{"compound": "layered hexagonal (held flat) GaN with Mg on 8.33% of the cation sites and Ta on 4.17% of the cation sites", "system": "stress-free, one quasi-random Ga42Mg4Ta2N48 cell", "method": "r2SCAN+rVV10", "remark": "not checked against measurements", "energy referenced to the wurtzite polymorph [meV per formula unit]": 391.1}
{"compound": "Ru(chd)(CO)3 adsorbed on Ru(10-15)", "system": "chd: 1,3-cyclohexadiene", "method": "rev-vdW-DF2", "remark": "some starts fell apart, so it may be short-lived", "ZPE change on adsorption [eV]": -0.1, "net QTAIM charge on the adsorbate [e]": -0.99, "work function change upon adsorption at one adsorbate per 1.69 nm² [eV]": -0.25}
{"compound": "unmodified gold (111)", "system": "ordered monolayer of the thiol C11H22S (R-SH → RS* + ½ H2, R = undec-10-enyl)", "method": "optB88-vdW on rev-vdW-DF2 geometries", "remark": "not checked against measurements; without the metal adatoms that real thiolates bind; without the herringbone reconstruction; a small difference, which magnifies errors", "grafting energy per additional molecule between grafting densities of 3.92 and 4.58 nm⁻² (negative = favourable) [eV]": -2.0, "grafting energy per additional molecule between grafting densities of 4.58 and 5.49 nm⁻² (negative = favourable) [eV]": -0.7}
{"compound": "single Rh adatom at a square-microfacet (A-type) step on the Pd(111) surface", "method": "transition-state theory on RPBE with PBEsol's prefactor", "remark": "the same calculation in r2SCAN+rVV10 missed its lab check on barriers; the adatom is metastable, as it's lower once it enters or rearranges the surface; the slab's magnetism may be an artefact; the prefactor is assumed, and may be tenfold off", "per-path rate constant for interlayer exchange down the step at 25 °C [s⁻¹]": 4.9e+10, "per-path rate constant for interlayer exchange down the step at 100 °C [s⁻¹]": 1e+11}
{"compound": "Sb_1 on monolayer MoTe2", "system": "unreacted with the surface", "method": "HSE06+D3(BJ)//r2SCAN+rVV10", "remark": "the same calculation in r2SCAN+rVV10 missed its lab check", "energy released on adsorbing a free atom from vacuum (positive if exothermic) [eV]": 0.68}
{"compound": "CH3CH2I* → CH3CHI* + H* on Rh(111) with 2.5 nm⁻² of preadsorbed N,N'-dimethylacetamidinate", "system": "1.57 nm² cell, Me-amd: N,N'-dimethylacetamidinate", "method": "rev-vdW-DF2", "remark": "this method missed its lab check on clean surfaces' barriers; the barrier may be too high, as the path starts above the reactants' lowest state; any barrier to entering the layer is left out", "TS energy vs. gas-phase reactant [eV]": 0.09}
{"compound": "amorphous oxide of Ga and Zn in the atomic ratio 1:2", "system": "O atom (neighbours Ga at 1.85 Å (which has 4 O), Zn at 1.92 Å (4 O), Zn at 1.94 Å (4 O)), defect-free, quenched sample 1, 1 eV broadening, energy scale calibrated to ZnO's measured peak", "method": "LAK with a full core hole on r2SCAN geometries", "remark": "not checked against measurements; a learned potential made the glass", "absolute height of the 1st of 5 peaks in the oxygen K-edge absorption spectrum [Mb]": 0.96, "cross section at the 2nd of 5 maxima in the O K-edge NEXAFS [Mb]": 0.86, "photoabsorption cross-section σ at the 3rd of 5 O K-edge peaks [Mb]": 0.56, "O K-edge NEXAFS peak height (absolute cross section, 4th of 5 peaks) [Mb]": 0.52, "O K-edge NEXAFS peak height (absolute cross section, 5th of 5 peaks) [Mb]": 0.38}
{"compound": "Ga vacancy with added 2 H near the interface of Al2SiO5 on GaN(0001)", "system": "3.5 Å into the GaN from interface 1, the Ga face, (0001), of GaN against Al2SiO5", "method": "HISS", "remark": "one site in one model; the defect moves or rebonds away from this site; includes a wider rearrangement of the stack; an unsure charge correction; not checked against measurements", "binding energy of 2 H relative to free atoms (positive = bound), in charge state +4 before and after [eV]": 7.97, "binding energy of 2 H relative to free atoms (positive = bound), in charge state +3 before and after [eV]": 8.07, "binding energy of 2 H relative to free atoms (positive = bound), in charge state +2 before and after [eV]": 7.71, "binding energy w.r.t. 2 gas-phase H atoms (positive when bound), Fermi level at the valence band edge of GaN [eV]": 8.38}
{"compound": "rutile SnO2", "space_group": "P42/mnm", "system": "Os on Sn's site, net spin 3 μB at charge +1 and 2 μB at charge 0", "method": "HISS", "remark": "such values missed their lab check", "vertical emission energy for radiative electron capture at charge state +1 [eV]": 0.64, "vertical electron photoionization energy of the defect in charge state 0 [eV]": 2.19, "vertical optical emission energy, defect to valence band, charge 0 before capture [eV]": 1.86, "vertical optical ionization energy, hole to the valence band, initial charge state +1 [eV]": 3.41}
{"compound": "third intermediate in the aqueous cleavage of the Si-N bond of Si(OSiH3)(NH2)2-NHSiH3 (a cluster model of silicon oxynitride) by HF2⁻ with NH4⁺", "system": "3 further explicit waters, etchant at 1 mol/L, its parts already together, associative path; at this point: adduct", "method": "ωB97M-V/SMD//B3LYP-D4", "Wiberg bond order (WBO) of the silicon–nitrogen bond to the leaving group": 0.63, "charge of the central Si in Knizia's intrinsic atomic orbital scheme [e]": 1.83, "q_IAO(leaving N) [e]": -1.17}
{"compound": "WOF* dissociation to WF* + O* over O-precovered (9.6 nm⁻²), Si-terminated tetragonal WSi2(112)", "system": "1.24 nm² cell", "method": "r2SCAN+rVV10//rev-vdW-DF2", "remark": "the same calculation in rev-vdW-DF2 missed its lab check on clean surfaces' barriers; the surface itself rearranges; the layer rearranges into a lower form than its reference; an adsorbed state may be short-lived; the layer has a lower arrangement that the search missed; the barrier may be too high, as the path starts above the reactants' lowest state; the saddle has no imaginary mode on a rigid slab; the layer rearranges into a higher form than its reference, and a lower one may exist; the search may have missed a lower arrangement of the layer; may include a further rebuilding of the surface; the barrier may be too low, as DFT didn't follow the whole path", "activation energy of the reverse reaction from the separately adsorbed products [eV]": 2.37}
{"compound": "*SiClI2 → *SiClI + *I on the Co/Si-terminated CoSi2(110) facet", "method": "optB88-vdW//rev-vdW-DF2", "remark": "not checked against measurements", "reaction energy with each species adsorbed separately [eV]": -0.19}
{"compound": "elemental silicon (Si)", "system": "complex formed by Pt at a substitutional site and Sb at a substitutional site, charge -1, atom: Si with 1 Pt at 2.31 Å and 3 Si at 2.32 to 2.33 Å, 2.3 Å from the defect", "method": "HSE06 ΔSCF on r2SCAN geometries", "remark": "such values missed their lab check; the ground state's spin is unsure; one k-point can split like atoms by about 0.3 eV; the frozen core may make Si's shifts 10 to 20% too large", "binding-energy shift of the Si 2p photoemission peak from its position in the defect-free material [eV]": -1.07}
{"compound": "gaseous SiCl(NHMe)", "system": "name: chloro(methylamido)silicon", "method": "binary-encounter-Bethe (BEB) theory on G0W0 levels//ωB97X-D3(BJ)", "remark": "not checked against measurements", "electron energy at the ionization cross section maximum [eV]": 67}
{"compound": "monoclinic hafnium(IV) oxide", "system": "complex formed by a Si-on-Hf substitution and an Y-on-Hf substitution, charge 0, spin 1/2, about C1 symmetry, nucleus: O with 3 Hf at 2.12 to 2.16 Å and 1 O at 2.13 Å, with the most spin", "method": "DFT-HSE06", "remark": "a lower, rearranged state exists", "a_iso(¹⁷O) [MHz]": -76.2, "anisotropic ¹⁷O hyperfine coupling constant b (A∥ = a + 2b) [MHz]": -82.2, "eQV_zz/h at the ¹⁷O nucleus [MHz]": -7.08, "asymmetry of the EFG tensor": 0.20, "net unpaired spin inside the atomic Voronoi polyhedron [electrons]": 0.500, "integrated s spin density inside the atomic PAW sphere [electrons]": 0.013}
{"compound": "O-vacancy defect near the interface of an amorphous La2O3 film on amorphous HfO2", "system": "5.7 Å into the amorphous La2O3 from interface 1, at a site bonded to 4 La", "method": "DFT-r2SCAN", "remark": "one site in one model; shallow levels aren't counted; the defect moves or rebonds away from this site; a charge that is stable in HSE06 wasn't tried in r2SCAN; a lower structure may be missing", "equilibrium trap charge state with E_F at E_v of a-La2O3 [e]": 2, "stable charge q with the Fermi energy at the amorphous La2O3 conduction-band edge [e]": 0.00}
{"compound": "(101)-oriented alpha-cristobalite SiO2 with 4.9 Q3 Si-OH surface sites per nm²", "system": "loss peak (mostly the O-H stretch of weakly hydrogen-bonded OH bonded to Si; the higher in wavenumber of 2 such) in the infrared difference spectrum (after less before, reacting groups only, field normal to the surface, 20 cm-1 line width) of the step O-HfI3* + H2S → O-HfI2(SH)* + HI (earlier: HfI4 binds at O-H and loses I as HI), 1.6 nm² cell", "method": "r2SCAN+rVV10", "remark": "not checked against measurements; the product may have lower forms", "integrated IR intensity of a single line as high as the loss peak, per cell [km/mol]": 2.3}
{"compound": "a-InGaZnO (In:Ga:Zn = 3:2:1)", "system": "O atom (bonded to 1 In, 2 Ga and 1 Zn at 1.95 to 2.18 Å), defect-free, quenched sample 3", "method": "HSE06 on r2SCAN geometries", "remark": "such values missed their lab check; a learned potential made the glass", "nuclear quadrupole coupling constant C_Q of ¹⁷O [MHz]": -3.42}
{"compound": "zinc-blende GaSb", "space_group": "F-43m", "system": "Na migration by the interstitial mechanism, path: the lowest for long-range travel, charge +1", "method": "DFT-r2SCAN", "remark": "not checked against measurements", "E_m(ΔV/V_0 = -1.5%, hydrostatic strain) [eV]": 0.962, "E_m(ΔV/V_0 = +1.5%, hydrostatic strain) [eV]": 0.900, "activation energy for migration in the most favorable orientation, (001) biaxial strain of -2% [eV]": 0.974, "activation energy for migration in the most favorable orientation, (001) biaxial strain of +2% [eV]": 0.879, "diffusion barrier for the most favourable orientation under uniaxial [110] loading, strain -1% [eV]": 0.920, "diffusion barrier for the most favourable orientation under uniaxial [110] loading, strain +1% [eV]": 0.898}
{"compound": "p(2×2) asymmetric-dimer reconstruction of clean Ge(100)", "system": "C atom (in C2H6N; bonded to 3 H and N; one of 2 alike) of the adsorbed product of the step SiH(NMe2)3 → SiH(NMe2)2* + NMe2*, coverage 0.78 per nm²", "method": "r2SCAN on r2SCAN+rVV10 geometries", "remark": "the product may have lower forms", "Bader charge on C in the ground state [e]": 0.43, "atoms-in-molecules (AIM) charge on C with the core vacancy present and its charge counted [e]": -0.77, "ΔN_Bader of the adsorbate (core-hole state minus ground state, overestimates charge transfer)": 0.22}
{"compound": "amorphous In-Ga-Zn oxide (In:Ga:Zn = 5:1:3)", "system": "In atom (bonded to 7 O at 2.18 to 2.57 Å), defect-free, quenched sample 5", "method": "HSE06 on r2SCAN geometries", "remark": "such values missed their lab check, which had only other elements; a learned potential made the glass; the sign means little, as η is near 1", "¹¹⁵In NMR quadrupolar coupling parameter C_Q [MHz]": 141}
{"compound": "O vacancy near the interface in HfO2/SiO2/Si(001)", "system": "2.3 Å into the amorphous SiO2 from interface 3, the second interface of SiO2 with HfO2, at a site bonded to 2 Si", "method": "HISS", "remark": "one site in one model; includes a wider rearrangement of the stack; not converged with the cell's size; the same calculation in HSE06 missed its lab check", "defect effective U parameter centered on charge state +1 [eV]": -2.06}
{"compound": "InGaZnO4 (R3m) with V on 11.1% of the Ga sites (1.4×10²¹ cm⁻³)", "system": "crystal with Ga and Zn in separate layers, periodic array of neutral dopants, at the undoped r2SCAN lattice, site symmetry m, no spin-orbit coupling", "method": "LAK on r2SCAN geometries", "remark": "not checked against measurements; another form is close in energy, and other methods may prefer it", "theoretical majority-channel V d gap-level centroid, E − E_VBM [eV]": 1.84, "theoretical E_d,min − E_V for the majority-spin V d level in the gap [eV]": 1.82, "theoretical upper edge of the majority-spin V d in-gap level relative to the VBM [eV]": 1.85, "occupation of the in-gap V d level in the majority-spin channel [%]": 100, "V weight of the majority-spin V d level in the band gap [%]": 81}
{"compound": "carborundum (SiC)", "space_group": "#216", "system": "substitutional Cr on the Si site at the Si core of a Lomer dislocation, Burgers vector 1/2⟨110⟩, line along ⟨110⟩, glide plane (001), core structure: 5/7 ring, one defect per 12.3 Å of line", "method": "DFT-r2SCAN", "remark": "this method missed its lab check in Si; the crystal between the cell's cores is strongly sheared", "defect–dislocation binding energy at E_F = E_V + 0.34 eV, positive for attraction [eV]": 0.72, "defect–dislocation binding energy at E_F = E_V + 1.66 eV, positive for attraction [eV]": 0.98}